Calculated properties

According to DFT (r2SCAN), orthorhombic gallium(I) iodide (Cmcm, #63) has a computed smallest direct band-gap energy Eg,dir of 2.04 eV.
At the DFT (r2SCAN) level, tetragonal Cs4I3Cl (P4/mmm, #123) shows a computed smallest direct band-gap energy Eg,dir of 4.56 eV.